Computed values

## Mn2Ge3 (P-3m1)
r2SCAN results
mass density: 6.55 g/cm³
cohesive energy (E_coh): 3.57 eV per atom
DOS at E_F: 0.491 per eV per atom

## Tl2HfS3 (P21/m)
r2SCAN results
G-modulus: 15 GPa
E: 39 GPa

## MgI2 (R-3m)
HSE06 results
calculated minimum vertical gap between the valence and conduction bands: 4.75 eV

## PtSiS (Pc)
r2SCAN results
volume: 16.6 A^3/atom

## IrLa2Si3 (P6/mmm)
r2SCAN results
mass density: 7.05 g/cm³
E_hull (compound itself excluded from the hull): -48 meV atom⁻¹
cohesive energy (E_coh): 5.82 eV per atom
DOS at E_F: 0.33 per eV per atom

## CrO (P4_2/mmc), start: HSE06
G0W0 from HSE06 results
bandgap from single-shot GW on top of HSE06: 2.95 eV
spin-conserving E_g^dir (G0W0/HSE06): 2.95 eV
spin splitting of the conduction band edge (HSE06+G0W0): 0.00 eV
valence band edge spin splitting (HSE06+G0W0): 0.00 eV

## NaTi2Cd2C (P63/mmc)
r2SCAN results
volume: 17.8 A^3/atom

## CsCl-type CsBr (Pm-3m)
PBE results
mass density: 4.18 g/cm³
E_hull (compound itself excluded from the hull): 40 meV atom⁻¹
cohesive energy (E_coh): 2.82 eV per atom
expt.: density 4.44 g/cm³ (CsCl type, 293 K), cohesive energy 591 kJ/mol (heats of formation)

## NbO-type WN
r2SCAN results
mass density: 14.29 g/cm³
cohesive energy (E_coh): 6.86 eV per atom
DOS at E_F: 0.257 per eV per atom
expt.: WN (hexagonal, P-6m2): density 15940 kg/m³

## CaZn2N2 (P-3m1)
r2SCAN results
formation enthalpy: -0.55 eV per atom

## ZnKP (P6_3/mmc)
G0W0 from HSE06 results
lowest direct HSE06+G0W0 bandgap: 2.05 eV
E_g^dir − E_g (HSE06+G0W0): 0.00 eV

## GaBe3Cr2 (R-3m)
r2SCAN results
G-modulus: 123.9 GPa
E: 268 GPa